HSE06 gives Cd2NiO2(OH)2 (R-3m) an enthalpy of formation of -1.1 eV per atom.

r2SCAN+rVV10 predicts that Fe2 Pd1 Sb6 (Pnnm) has an enthalpy of formation of -0.1 eV per atom.

r2SCAN predicts that Ba2Sc2Se5 (P-1) has an enthalpy of formation of -2.2 eV per atom.

r2SCAN+U predicts that Br2 Cs3 F1 Fe1 I3 (Pc) has an enthalpy of formation of -1.6 eV per atom.

r2SCAN predicts that Pd2Al3O7 (C2/m) has an enthalpy of formation of -1.9 eV per atom.

r2SCAN+rVV10 predicts that SbAs (C2/m) has an enthalpy of formation of 0.0 eV per atom.

r2SCAN+rVV10 gives CaYNTe (R3m) an enthalpy of formation of -1.6 eV per atom.

r2SCAN gives Mn1 Ru1 Si1 (P-62m) an enthalpy of formation of -0.6 eV per atom.

r2SCAN+U gives CrSiO3 (Fmmm) an enthalpy of formation of -2.6 eV per atom.

r2SCAN gives CaPtOF2 (Pmmm) an enthalpy of formation of -2.7 eV per atom.

r2SCAN gives N1 Rb1 (P-1) an enthalpy of formation of -0.1 eV per atom.

r2SCAN predicts that Hf1 N4 Si2 (C2/c) has an enthalpy of formation of -1.4 eV per atom.

r2SCAN+U predicts that ZrV2O5 (Cmc21) has an enthalpy of formation of -2.9 eV per atom.

r2SCAN+U gives Cs1 Fe3 O6 Sr1 (P21) an enthalpy of formation of -2.0 eV per atom.

r2SCAN+rVV10 predicts that Ag3 Zn1 (Fm-3m) (NSP calculation) has an enthalpy of formation of 0.0 eV per atom.

r2SCAN predicts that NaTmGe (Pnma) has an enthalpy of formation of -0.5 eV per atom.